Simulation summary

## α-cristobalite SiO2(101) with 4.9 single silanols per nm², band of the bend of OH bonded to Mo (the higher in wavenumber of 2 such; one mode per cell) at the reacting site after the step O-MoCl3(OH)* + H2O → O-MoCl2(OH)2* + HCl (earlier: MoCl5 binds at O-H and loses Cl as HCl, then H2O replaces the grafted group's Cl with OH, releasing HCl), 1.6 nm² cell
GGA-PBEsol results
remark: such values missed their lab check in r2SCAN+rVV10; the product may have lower forms
ν̃_harm: 1194 cm-1